Simulation summary

- orthorhombic nickel monogermanide (NiGe) in #62, cleavage along the (001) plane, MnP-type structure, axes b < a < c, cut between atomic planes 1.00 Å apart, with Ge outermost on both sides: r2SCAN meta-GGA rigid-body separation energy E_sep at a crack opening of 0.15 Å 0.110 J m⁻², rigid-body separation energy E_sep at a crack opening of 0.3 Å 0.365 J m⁻², rigid-body separation energy E_sep at a crack opening of 0.45 Å 0.689 J m⁻², rigid-body separation energy E_sep at a crack opening of 0.6 Å 1.032 J m⁻², rigid-body separation energy E_sep at a crack opening of 0.8 Å 1.473 J m⁻², rigid-body separation energy E_sep at a crack opening of 1.05 Å 1.957 J m⁻²
- hexagonal elemental ruthenium (Ru) in #194, (0001) cleavage through a layer of substitutional Rh on Ru sites, 3.95 Rh per nm² or 1 per 4 primitive cells of the plane, neutral cell, cut between atomic planes 2.13 Å apart: r2SCAN meta-GGA rigid-body separation energy E_sep at a crack opening of 0.25 Å 0.460 J m⁻², rigid-body separation energy E_sep at a crack opening of 0.45 Å 1.169 J m⁻², rigid-body separation energy E_sep at a crack opening of 0.52 Å 1.434 J m⁻², rigid-body separation energy E_sep at a crack opening of 0.65 Å 1.923 J m⁻², rigid-body separation energy E_sep at a crack opening of 0.9 Å 2.803 J m⁻², rigid-body separation energy E_sep at a crack opening of 1.4 Å 4.139 J m⁻²
- FePt in P4/mmm, cleavage on the (001) plane, L10 structure, cut between atomic planes 1.86 Å apart, with Fe outermost on one side and Pt on the other: DFT (PBEsol) rigid-body separation energy E_sep at a crack opening of 0.15 Å 0.142 J m⁻², rigid-body separation energy E_sep at a crack opening of 0.3 Å 0.490 J m⁻², rigid-body separation energy E_sep at a crack opening of 0.45 Å 0.958 J m⁻², rigid-body separation energy E_sep at a crack opening of 0.6 Å 1.477 J m⁻², rigid-body separation energy E_sep at a crack opening of 0.8 Å 2.171 J m⁻², rigid-body separation energy E_sep at a crack opening of 1.05 Å 2.954 J m⁻²
- cubic elemental rhodium (Rh) in #225, (111) cleavage through a layer of substitutional Mo on Rh sites, 4.0 Mo per nm² or 1 per 4 primitive cells of the plane, neutral cell, cut between atomic planes 2.19 Å apart: r2SCAN meta-GGA (remark: r2SCAN probably overstates the clean faces' magnetism) decohesion energy for complete rigid separation 4.959 J m⁻²